trigonal V2Mo3Cr4 [P-3m1] by PBEsol → density of states within about 0.2 eV of the Fermi level 0.532 states/eV per atom, shear modulus (Hill average) 108.3 GPa, Young's modulus (Hill average) 285.4 GPa, elastic constant C11 397.5 GPa, elastic constant C12 180.6 GPa, elastic constant C13 205.3 GPa
cubic CaPd7 [Fm-3m], neutral Ca monovacancy, 32-atom cell by HSE06 → density of states within about 0.4 eV of the Fermi level 0.904 states/eV per atom